* Ba3Fe2NbO9 (P-3m1): r2SCAN+U energy of formation -2.7 eV/atom
* C4H8N2O2S (P-1): r2SCAN+rVV10 electron density of states mass 5.6 m_e, effective density of conduction states at 300 K 3.3e+20 per cm³, distance to the next conduction band 0.18 eV, hole mass 9.5 m_e, hole density of states mass 11 m_e, effective density of valence states at 300 K 9.1e+20 per cm³
* Mg8GaSn2 (C2/m): r²SCAN states at the Fermi level per eV per atom of its element (Ga 4s) 0.073, states at the Fermi level per eV per atom of its element (Ga 4p) 0.22, states at the Fermi level per eV per atom of its element (Sn 5s) 0.043, states at the Fermi level per eV per atom of its element (Sn 5p) 0.22
* LaPd3PtB (P6/mmm): r²SCAN volume 17 Å³/atom
* ZrTa2 (P6_3/mmc): r²SCAN nearest neighbours (Ta–Ta) 2.72 Å, nearest neighbours (Zr–Ta) 3.21 Å
* In2Pa2S5 (Cmce): r2SCAN+rVV10 states at the Fermi level per eV per atom of its element (In 5s) 0.003, states at the Fermi level per eV per atom of its element (In 5p) 0.042, states at the Fermi level per eV per atom of its element (Pa 6d) 0.069, states at the Fermi level per eV per atom of its element (Pa 5f) 0.74, states at the Fermi level per eV per atom of its element (S 3p) 0.014
* AgSn2Sb3 (Cc): r2SCAN+rVV10 elastic constant (C44) 14.7 GPa, elastic constant (C55) 14.7 GPa, elastic constant (C66) 19.6 GPa, elastic constant (C15) 5.3 GPa, elastic constant (C25) -5.3 GPa, elastic constant (C35) -0.7 GPa
* RaUS3 (Pnma): r2SCAN+rVV10 net moment 0.4 μB/atom
* Tl3Nd2YTe6 (C2/m): r2SCAN+rVV10 mean Bader charge (Tl) 0.50 e, mean Bader charge (Nd) 1.75 e, mean Bader charge (Y) 1.85 e, mean Bader charge (Te) -1.14 e
* Mg2ZnBi2 (P3m1): r2SCAN+rVV10 elastic constant (C11) 75.9 GPa, elastic constant (C12) 38.2 GPa, elastic constant (C13) 23.5 GPa, elastic constant (C33) 77.4 GPa, elastic constant (C44) 11.2 GPa, elastic constant (C14) -0.5 GPa
* Sr2Pt4ZnSi3 (P-4m2): r²SCAN interband ε2 (3 eV) 7.2, interband ε2 (5 eV) 5.1
* ordered Mg0.5Zn0.5Ag3 (P-6m2): r²SCAN nearest neighbours (Ag–Ag) 2.85 Å, nearest neighbours (Ag–Zn) 2.86 Å, nearest neighbours (Mg–Ag) 2.88 Å
* Ti4AuInC2 (P-6m2): r²SCAN magnetisation 0.050 T, spin polarisation at Fermi level -19 %
* Sr3ScIn4 (P4/mmm): r²SCAN interband ε2 (3 eV) 7.9, interband ε2 (5 eV) 4.8
* Na3LiFeH6 (R-3m): HSE06 computed least direct gap 3.65 eV, computed band gap with spin-orbit coupling 3.53 eV
* Ag5Ni2F12 (C2/m): r2SCAN+U field gradient Vzz (Ni) 0.91 ×10²¹ V/m², field gradient's asymmetry (Ni) 0.57, quadrupole coupling size (Ni) 3.55 MHz, highest NQR line (Ni) 1.87 MHz
* VRuP (P-62m): r²SCAN computed band gap 0.0 eV
* La4Re6O19 (I23): r²SCAN net moment 0.0 μB/atom
* Hf4C2SbS (P-6m2): r²SCAN states at Fermi level with spin-orbit coupling 0.32 per eV per atom
* PtAgZn2 (P4/mmm): r²SCAN states at Fermi level with spin-orbit coupling 0.21 per eV per atom
* Ca3CuAl3 (C2/m): r²SCAN electrons per atom (filled shells, Cu 3d) 9.8, band centre from the Fermi level (filled shells, Cu 3d) -3.35 eV, electrons per atom (filled shells, Al 3p) 2.9, band centre from the Fermi level (filled shells, Al 3p) -1.86 eV
* Rb2ZnP2Se6 (P-1): r2SCAN+SOC valence spin splitting 0.00 meV, valence spin splitting coefficient α 0.00 eV Å, conduction spin splitting 0.00 meV, conduction spin splitting coefficient α 0.00 eV Å
* Ni9GaSb2 (P4/mmm), 121Sb Mössbauer effect: r²SCAN isomer shift against InSb (Sb) 2.90 mm/s, quadrupole coupling (Sb) -0.77 mm/s, field gradient Vzz (Sb) 1.76 ×10²¹ V/m², field gradient's asymmetry (Sb) 0.00
* LiTbW2O8 (P2/c): r²SCAN energy of formation -2.8 eV/atom